The reaction Si-O + H2 → Si-H + H-O of one molecule with one Si-O bond in amorphous La2Si2O7 (at the bond with the lowest transition state found) was studied in r²SCAN on r²SCAN+rVV10 geometries (remark: barely checked against measurements; a learned potential made the glass; probably about 0.2 eV too low, to judge by coupled cluster on molecules; the search is unsure in glasses with a metal; the attacked bond doesn't fully break), where its activation barrier (from the molecule's lowest state beside the bond) equals 1.31 eV.
Within r2SCAN meta-GGA, vanadium trialuminide (I4/mmm) (D0₂₂, uniaxial tension along [100], other stresses relaxed) (remark: run without spin, though a magnetic state lies lower at the highest stress) is found to have a strain energy (at 1% tensile strain) of 0.9 meV/atom, a strain energy (at 2.5% tensile strain) of 5.6 meV/atom, a strain energy (at 5% tensile strain) of 22.1 meV/atom, a strain energy (at 7.5% tensile strain) of 48.4 meV/atom, a strain energy (at 10% tensile strain) of 83.4 meV/atom and a strain energy (at 12.5% tensile strain) of 124.8 meV/atom.
SiClCH3* dissociation into CH3* and SiCl* on the Co/Si-terminated CoSi2(110) surface was studied in harmonic transition-state theory on optB88-vdW//rev-vdW-DF2 (remark: the same calculation in rev-vdW-DF2 missed its lab check on barriers), where its log10 of the forward rate constant in s⁻¹ (200 °C) equals 1.4, its log10 of the forward rate constant in s⁻¹ (300 °C) equals 3.3, its log10 of the forward rate constant in s⁻¹ (400 °C) equals 4.6 and its log10 of the backward rate constant in s⁻¹ (300 °C, per site at unit coverages) equals 3.1.
Within transition-state theory on HSE06-D3(BJ)//r²SCAN+rVV10 with a ωB97M-V cluster correction, the reaction N-H* + GeF4 → N-GeF3* + HF (first ligand exchange) on NH2/NH-terminated β-Si3N4(0001) (6.0 and 6.0 nm⁻², respectively) (A_cell = 1.50 nm²) (remark: r2SCAN+rVV10 missed its lab check on barriers) is found to have a log10 of the rate of crossing the barrier in s⁻¹ (from the gas at 1 Torr, per free site, 400 °C) of 4.4, a log10 of the rate constant of crossing the barrier in s⁻¹ (from the adsorbed state, 100 °C) of 0.8, a log10 of the rate constant of crossing the barrier in s⁻¹ (from the adsorbed state, 200 °C) of 3.4, a log10 of the rate constant of crossing the barrier in s⁻¹ (from the adsorbed state, 300 °C) of 5.1 and a log10 of the rate constant of crossing the barrier in s⁻¹ (from the adsorbed state, 400 °C) of 6.3.
the reaction IrCp(CO)2* + O* → IrCp(CO)* + CO2* on Ir(100) was studied in optB88-vdW//rev-vdW-DF2 (remark: the same calculation in rev-vdW-DF2 missed its lab check; an adsorbate's ring lies on the surface, and has nearly left its metal; the saddle is only one stage's, and another may be higher; DFT didn't follow the whole path), where its activation barrier from the separately adsorbed reactants equals 2.04 eV.
the wet-etch step in which aqueous F⁻ breaks the Al-O bond of the Al2O3 cluster model AlF2(H2O)-OAl(OH)2(H2O) (microsolvated by 3 extra waters, 1 mol/L etchant, metal binds the entering ligand first) was studied in LC-ωPBE-D3(BJ)/SMD//B3LYP-D4 (remark: this method missed its lab check; includes the metal's uptake of water; the metal may hold too few waters; forms with a further bridge, which can be much lower, were left out), where its Gibbs energy of the reactant complex relative to the separated reactants (25 °C) equals -18.4 kJ/mol and its Gibbs energy of the product complex relative to the separated reactants (25 °C) equals -31.2 kJ/mol.
Within PBEsol (partly with r²SCAN force constants) + T-matrix and Boltzmann transport, Bi on As's site in zinc-blende InAs (F-43m) (neutral, 1e20 defects/cm³) (remark: the same calculation in r2SCAN missed its lab check; the host's gap nearly or wholly closes in this functional) is found to have a mean phonon-defect scattering rate (0.5 THz) of 0.18 ns⁻¹, a mean phonon-defect scattering rate (1 THz) of 87 ns⁻¹, a mean phonon-defect scattering rate (1.5 THz) of 37 ns⁻¹ and a mean phonon-defect scattering rate (2 THz) of 37 ns⁻¹.
Within rev-vdW-DF2, the band of the O-H stretch of weakly hydrogen-bonded OH bonded to two La (mixed with the O-H stretch of OH bonded to three La; one mode per cell) on hydroxylated h-La2O3(0001) (10.0 OH nm⁻²) (1.2 nm² per periodic cell) (remark: one of several forms of this termination) is found to have a mean length of the stretching bonds of 0.972 Å.